r²SCAN+U+rVV10 gives triclinic NaNiCl4 (space group P-1) a Ni–Cl nearest-neighbor distance of 2.24 Å and a Na–Cl nearest-neighbor distance of 2.73 Å.